Within harmonic transition-state theory on r2SCAN+rVV10//rev-vdW-DF2, the elementary step MoO₂(C₂H₅)Br* + * → MoO₂Br* + C₂H₅* on Mo(110) (remark: the same calculation in rev-vdW-DF2 missed its lab check on barriers) is found to have a log₁₀ of the forward rate constant kf (s⁻¹) at 200 °C of 7.2, a log₁₀ of the forward rate constant kf (s⁻¹) at 300 °C of 8.2, a log₁₀ of the forward rate constant kf (s⁻¹) at 400 °C of 9.0 and a lg(k_rev/s⁻¹) at 300 °C, site-normalised, unit coverages of 5.8.